## orthorhombic Li<sub>5</sub>Al<sub>2</sub>Mo<sub>3</sub>O<sub>10</sub> in Cmc2<sub>1</sub>, no. 36
r2SCAN+U results
atomic volume: 9.2 Å3/atom

## monoclinic Na<sub>2</sub>AgCu<sub>3</sub>O<sub>6</sub> in C2/m, no. 12
r2SCAN+rVV10 results
atomic volume: 11.3 Å3/atom

## CaBe2TeO6 in R-3
DD-r2SCANH with spin-orbit coupling results
offset of the lowest direct gap above the band gap computed with DD-r²SCANH: 0.10 eV

## hexagonal YFO in P6<sub>3</sub>/mmc, no. 194
DFT (PBE) results
maximum local magnetic moment: 3.33 μ_B
J<sub>s</sub>: 0.00 T
magnetic energy difference ΔE = E<sub>other</sub> − E<sub>FM</sub> (lowest-energy other order): -293 meV per magnetic atom
measured: YFeO3 (orthoferrite, Pnma): saturation magnetisation 0.0105 T (single crystal)

## monoclinic iron(III) oxyhydroxide in Cc, no. 9
r2SCAN+U results
formation enthalpy: -1.33 eV per atom
measured: FeO(OH) (α, goethite, Pnma): formation enthalpy -133.6 kcal/mol

## galaxite (manganese(II) aluminate)
r2SCANh results
r2SCANh band gap: 4.26 eV
r²SCANh direct–fundamental gap difference: 0.00 eV

## monoclinic barium chromate(V) in C2, no. 5
r2SCAN+U results
formation enthalpy: -2.69 eV per atom

## tetragonal K<sub>2</sub>MnP in P4/nmm, no. 129
a learned potential, on a structure that the potential relaxed and DFT didn't results
volume after relaxation with a machine-learning interatomic potential instead of DFT: 37.37 Å3/atom
formation energy from a machine-learning potential on its own relaxed structure without DFT relaxation: -0.374 eV per atom
machine-learned force field energy above the hull of competing phases (MLFF-optimised geometry, not optimised by DFT): 3 meV per atom